First-principles data

Formula & Space group & Functional & Computed band gap [eV] & expt. \\
\hline
pyrite-type tin(IV) oxide & Pa-3, no. 205 & DD-r2SCANH with spin-orbit coupling & 3.48 & SnO2 (rutile, P42/mnm): band gap = 3.6 eV (direct, low temperature) \\